DFT results

Formula, Case, Method, Remark, Result
a-In–Ga–Zn–O with cation ratio In:Ga:Zn = 1:1:4, "Zn atom (bonded to 4 O; 2.65 Å from the defect) at interstitial H (charge +1; as a hydroxyl; nearest metals In at 2.5 Å, Zn at 2.5 Å, Zn at 2.5 Å, Zn at 2.7 Å and In at 2.8 Å)", LAK on r2SCAN geometries, such values missed their lab check; a learned potential made the glass; includes a lasting rearrangement of the glass, ⁶⁷Zn quadrupolar coupling constant C_Q 22.7 MHz
amorphous InGaZnO4 (cooled at 3 K/ps), "Zn atom (neighbours O at 1.95, 1.97 and 2.03 Å; H at 1.61 Å; nearest metal Zn at 2.80 Å; 1.61 Å from the defect) at interstitial H (charge -1; as H on metal; nearest metals Zn at 1.6 Å, Zn at 1.9 Å, In at 2.5 Å, Zn at 2.7 Å and In at 2.8 Å)", HSE06 on r2SCAN geometries, such values missed their lab check; a learned potential made the glass; usually not the lowest form at this charge; includes a lasting rearrangement of the glass, ⁶⁷Zn quadrupolar coupling constant C_Q -6.8 MHz; quadrupole asymmetry parameter η 0.48